Calculated properties

VZnO3(010) surface (Cmcm), slab thickness = 10.2 Å / DFT (PBEsol) / net magnetization 0.20 μB per atom
Sn4Co(010) surface (Ccce), slab thickness = 17.2 Å / DFT (PBEsol) / surface energy 0.59 J m⁻²
Pd3IrGe2Si2 (Pm), point defect Cu_Ge (site 1 of 2), 1 out of 8 / DFT (PBEsol) / electronic DOS in a window of about ±0.4 eV centered on the Fermi energy 0.272 states/eV per atom
SrO2 (Cmcm), point defect Ba_Sr, 25% Ba-doped / hybrid DFT (HSE06) / a-axis length 5.311 Å / lattice constant b 8.299 Å / c lattice constant 4.985 Å / mean distance between the dopant and its 8 nearest neighbours 2.649 Å / lattice volume change on a per-atom basis 5.463 %